Calculated properties

Task: estimate the r²SCAN result for nickel carbide (Ni₃C) [R-3c] (-1% equibiaxial strain in (10-10)).
Answer: lattice parameter c 12.70 Å, D_calc 8.211 g/cc, mean nearest-neighbour distance 1.860 Å, distance from nickel to the closest atom in its first coordination shell 1.858 Å, maximum distance from Ni to its first-shell neighbors 1.868 Å and lattice strain perpendicular to the (10-10) planes 1.251 %
In experiments on unstrained Ni3C (R-3c), a = 4.553, c = 12.92 Å. In experiments on unstrained Ni3C (trigonal, R-3c), the density is 7.957 g/cm³.

Q: What does HSE give for ordered GaSe₀.₅S₀.₅ [P2/m]?
A: The min. optical phonon freq. at Γ (imag. as negative) is 58.88 1/cm.

Q: What does GGA-PBEsol give for F₃Li [R-3m] (remark: doubtful: it relaxed to a cell whose proportions differ from the given one's by over 8%)?
A: The E_form is -1.27 eV atom⁻¹.

Q: What does HSE give for Fe2Co2PtNi [P4/mmm]?
A: The second-order elastic constant C13 is 152.2 GPa, the second-order elastic constant C33 is 243.1 GPa, the second-order elastic constant C44 is 136.6 GPa, the largest atomic spin magnetic moment is 3.368 μB and the ν_VRH is 0.285.

Task: estimate the HSE result for Ti3Ge2Si4 [C222].
Answer: E_form -0.50 eV atom⁻¹

Task: estimate the BEEF-vdW result for GaGeSbSe [P3m1].
Answer: modulus of rigidity (Hill average) 11.67 GPa, polycrystalline Young's modulus (Hill) 28.04 GPa, second-order elastic constant C11 70.41 GPa, second-order elastic constant C12 14.94 GPa and second-order elastic constant C13 5.24 GPa

Q: What does vdW-DF3-opt2 give for H₄Rb₄S₃Te [Cm] (remark: doubtful: it includes the strain energy of another functional's geometry)?
A: The E_form is -0.67 eV atom⁻¹.

Task: estimate the GGA-PBEsol result for Au₂InSn₃ [P-6m2].
Answer: average DOS within approximately ±0.2 eV of the Fermi level 0.468 states/eV per atom, intraband plasma frequency ω_p (isotropic average) 7.841 eV, ω_p (basal plane) 7.578 eV, ω_p ∥ c 8.344 eV, (ρλ)_avg over directions 8.967 10⁻¹⁶ Ω m² and bulk resistivity × MFP, basal plane 9.564 10⁻¹⁶ Ω m²